* Q³ α-cristobalite SiO2(101) surface (4.9 SiOH nm⁻²), band of the O-H stretch of hydrogen-bonded OH bonded to Ta (one mode per cell) at the reacting site after the step Ta-O-H* + HfCl4 → Ta-O-HfCl3* + HCl (earlier: TaCl5 binds at O-H and loses Cl as HCl, then H2O replaces the grafted group's Cl with OH, releasing HCl (four times)), supercell cross-section 1.6 nm²: r2SCAN+rVV10 (remark: such values missed their lab check in r2SCAN+rVV10; the product may have lower forms) harmonic vibrational wavenumber ν̃ 3438 cm-1, harmonic frequency with H replaced by D 2510 cm-1